Computed values

r2SCAN meta-GGA predicts that a neutral vacant Ga site (12-fold site) in ScRhGa5 (P4/mmm) (28-atom simulation cell) has a near-Fermi-level density of states (DOS, window half-width ≈ 0.4 eV) of 0.312 states/eV per atom. DFT-LDA gives the (110) Zr4Zn3Al surface (P4/mmm) (d_slab = 8.6 Å) a near-Fermi-level density of states (DOS, window half-width ≈ 0.2 eV) of 0.963 states/eV per atom. r2SCAN meta-GGA predicts that the (10-10) Ni6Zn2Ge surface (P-62m) (d_slab = 17.6 Å) has an E_vac − EF of 4.82 eV. GGA-PBEsol gives an As-for-Bi substitution (site 3 of 3) in BiTeO4 (P1) (1 of 8 replaced) (remark: doubtful: the cell isn't fully relaxed) a substitution energy of 0.51 eV. PET-OMAD-S (machine-learned potential) gives Zr5NbPt2 (P-4m2) a vt (polycrystal) of 2.359 km/s and a ΘD (elastic) of 295.0 K. r²SCAN+D3(BJ)-ATM predicts that a neutral C interstitial in Y2AuIn8 (P4/mmm) (33-atom cell) has a near-Fermi-level density of states (DOS, window half-width ≈ 0.4 eV) of 0.377 states/eV per atom. SevenNet-0 (machine-learned potential) predicts that MgGaAlO4 (Imma) has a formation energy from the elements of -2.59 eV/atom. HSE06 hybrid DFT gives a Zn-for-In substitution in Pd2InO4 (C2/c) (1 of 4 replaced) a substitution energy of 2.50 eV.